Computed values

## trigonal TiSSe (P3m1, No. 156), same cell size and shape as HfSSe
HSE06 results
calculated band gap: 1.0 eV

## hexagonal Y2InGaO6 (P-6m2, No. 187), 8 GPa
HSE06@PBE results
calculated band gap: 4.2 eV

## trigonal Cd2ZnS2Se (P3m1, No. 156)
GW (G₀W₀@PBE) results
calculated band gap: 1.3 eV

## orthorhombic HfVSe4 (Cmmm, No. 65), +2% [100] uniaxial strain
PBEsol results
calculated band gap: 0.0 eV